DFT results

crystal, case, method, remark, result
Si-site Bi at the interface of TiSi₂(010) (C54 structure) with silicon (001), areal density 1.35 × 10¹⁴ cm⁻², r2SCAN meta-GGA, the contact is strongly strained; an idealized interface; this method failed its lab check, "total energy with the impurity replacing Si in the interior of Si minus that with it at the main interface site 1.14 eV; energy change on moving the dopant from the main interface site to the Si lattice site in the seventh atomic layer on the Si side 1.02 eV; E(Si site, 3rd atomic layer of Si) − E(main interface site) 0.22 eV; substitutional impurity energy in the second atomic plane of silicon, referenced to the principal interface site 0.00 eV; relative energy E_rel on a lattice site in the 1st atomic plane of Si (main interface site taken as zero) 0.36 eV; ΔE(X_Si, layer 2 of C54-TiSi₂), referenced to the main interface site 0.28 eV"
GaRe on amorphous ZrO2, -, r2SCAN meta-GGA, a learned potential made the glass, vacuum work function of the electrode cleaved from the insulator 4.368 eV; unrelaxed work of adhesion 0.924 J/m²
crystalline Al3Cr on amorphous HfO2, -, r2SCAN meta-GGA, a learned potential made the glass, vacuum work function of the electrode cleaved from the insulator 4.206 eV; unrelaxed work of adhesion 2.292 J/m²
P63/mmc V2AlC(0001) on Ia-3 Dy2O3(110), -, r2SCAN+rVV10, this method failed a lab check: work of separation, work of separation W_sep 1.58 J/m²
TiN(001) coating on AlN(112̄0) (wurtzite type), -, r2SCAN+rVV10 with HSE06 band edges, -, n-type SBH 2.41 eV
delafossite PtCoO₂(0001) contact on orthorhombic NdRhO₃(011), -, r2SCAN+rVV10 with HSE06 band edges, this method failed a lab check: a barrier's change between two metals on one substrate; 4f levels left out, n-type SBH 1.25 eV; p-type SBH 1.01 eV
P63/m Nb3Te4(10-10) on I41/a SrAu2O4(112), -, r2SCAN+rVV10, this method failed a lab check: work of separation, work of separation W_sep 2.98 J/m²
MgCu2-type YPt₂(111)/cubic PtSn₂(111) interface, -, r2SCAN+rVV10, -, work of separation W_sep 2.24 J/m²; closest atomic contact across the interface 2.60 Å; work function difference (YPt₂ minus PtSn₂) -0.58 eV
tetragonal CuAl₂(110) contact on SiO₂(101) (I4̄2d), -, r2SCAN+rVV10 with HSE06 band edges, this method failed a lab check: a barrier's change between two metals on one substrate, n-type SBH 2.50 eV; p-type SBH 5.32 eV
Pt_Sc substitutional defect at the interface between Sc₃Si₅(112̄0) and Si(001), areal density 1.12 × 10¹⁴ cm⁻², r2SCAN meta-GGA, another sort of site lies lower; an idealized interface; this method failed its lab check, "E_seg (relative to bulk Sc₃Si₅) -0.91 eV; n-type SBH modulation by the interfacial dopant, relative to the undoped contact 0.07 eV"
face-centered cubic Pd(110)/TaN(101̄1) (P6̄2m) interface, -, r2SCAN+rVV10, -, work of separation W_sep 3.51 J/m²; closest atomic contact across the interface 1.95 Å; work function difference (Pd minus TaN) 0.86 eV
I-42m Ag2ZnSnS4(001) on I41/a AgTcO4(001), -, r2SCAN+rVV10 with HSE06 band edges, -, hole barrier from Ag₂ZnSnS₄ into AgTcO₄ 1.72 eV; electron barrier from AgTcO₄ into Ag₂ZnSnS₄ 0.53 eV
CuS2 on O-terminated diamond(110), -, r2SCAN meta-GGA, -, interfacial energy σ 2.43 J/m²
tetragonal SnF₄(001)/monoclinic Al₂O₃(100) interface, -, r2SCAN+rVV10, -, work of separation W_sep 0.27 J/m²; closest atomic contact across the interface 2.20 Å; interface dipole (ID) -0.07 eV
TaAl₃/Ga₂AsSb(110) Schottky junction, -, r2SCAN with HSE06 band edges, this method failed its lab check, n-type SBH 0.15 eV; p-type SBH 0.26 eV
orthorhombic LaAsTe(100)/monoclinic La₂Si₂O₇(001) interface, -, r2SCAN+rVV10, -, work of separation W_sep 1.14 J/m²; closest atomic contact across the interface 2.35 Å; interface dipole (ID) -1.27 eV
Fe₃Rh/amorphous ZrO₂ interface, -, r2SCAN meta-GGA, a learned potential made the glass; this method failed a lab check: effective work function on HfO₂, effective metal work function 4.399 eV
Ag(001) coating on HfO₂(210) (polar orthorhombic hafnia structure), -, r2SCAN+rVV10, this method failed a lab check: a work of adhesion's change between two substrates, work of separation W_sep 0.92 J/m²; work of adhesion (lesser of the work of separation and twice the metal surface energy) 0.92 J/m²; Young's contact angle 107 degrees
"Ga₀.₈₁₂₅In₀.₁₈₇₅Sb/Al₀.₀₆₂₅In₀.₉₃₇₅As interface, coherently strained to (001)-oriented GaSb", -, HSE06+SOC, -, electron barrier from Ga0.8125In0.1875Sb into Al0.0625In0.9375As -0.713 eV; hole barrier from Ga0.8125In0.1875Sb into Al0.0625In0.9375As 0.647 eV; computed bandgap of Ga0.8125In0.1875Sb 0.425 eV; computed bandgap of Al0.0625In0.9375As 0.359 eV
Bi(0001) coating on Sn-terminated Ti₂SnC(0001) (211 MAX type), -, r2SCAN+rVV10, -, work of separation W_sep 0.67 J/m²; Young's contact angle 0 degrees; interlayer distance at the interface 2.91 Å
substitutional Sn on the Si site at the MoSi₂(110)/Si(001) interface, areal density 0.56 × 10¹⁴ cm⁻², r2SCAN meta-GGA, an idealized interface; this method failed its lab check, "segregation energy from bulk Si -0.37 eV; E_seg (relative to bulk MoSi₂) -1.80 eV; n-type SBH modulation by the interfacial dopant, relative to the undoped contact -0.01 eV"
monoclinic Lu₂WO₆(100)/cubic BeSe(110) heterojunction, -, r2SCAN+rVV10 with HSE06 band edges, -, hole barrier from Lu₂WO₆ into BeSe -3.21 eV; electron barrier from BeSe into Lu₂WO₆ -1.80 eV
cubic BaF₂(111)/1L WS₂ interface, -, r2SCAN+rVV10, this method missed its lab check, out-of-plane static dielectric constant of the film 7.40
"Hf₂Si/Si(111) Schottky junction, with Au segregated at the interface", -, r2SCAN meta-GGA, -, interfacial energy σ 0.83 J/m²
NiAl(110) coating on NaF(110) (rock salt type), -, r2SCAN+rVV10, this method failed a lab check: a work of adhesion's change between two substrates, work of separation W_sep 0.71 J/m²; work of adhesion (lesser of the work of separation and twice the metal surface energy) 0.71 J/m²; Young's contact angle 130 degrees
Au(001) coating on N-terminated MoN(112̄0) (δ-MoN type), -, r2SCAN+rVV10, -, work of separation W_sep 0.99 J/m²; work of adhesion (lesser of the work of separation and twice the metal surface energy) 0.99 J/m²; Young's contact angle 107 degrees; interlayer distance at the interface 1.44 Å
hexagonal TaB₂(101̄1)/orthorhombic NiFe₂O₄(100) [spinel (110)] interface, -, r2SCAN+rVV10, -, closest atomic contact across the interface 1.99 Å; interface dipole (ID) -0.91 eV
orthorhombic CaTiO₃(010)/t-HfO₂(100) heterojunction, -, r2SCAN+rVV10 with HSE06 band edges, -, hole barrier from CaTiO₃ into HfO₂ 0.42 eV; electron barrier from HfO₂ into CaTiO₃ -1.96 eV
Pm-3m VRh3(100) on F-43m VFeSb(100), -, r2SCAN+rVV10, this method failed a lab check: work of separation, work of separation W_sep 4.13 J/m²
3C-Ag(100)/tetragonal PdS(001) interface, -, r2SCAN+rVV10, -, closest atomic contact across the interface 2.52 Å; interface dipole (ID) -0.99 eV
Amm2 BaTiO3(100) on Fm-3m GeTe(100), -, r2SCAN+rVV10 with HSE06 band edges, -, hole barrier from BaTiO₃ into GeTe -2.18 eV; electron barrier from GeTe into BaTiO₃ 1.06 eV
rhombohedral AgInO₂(011̄2)/cubic GaP(110) interface, -, r2SCAN+rVV10, -, work of separation W_sep 0.97 J/m²; closest atomic contact across the interface 1.91 Å; interface dipole (ID) -0.64 eV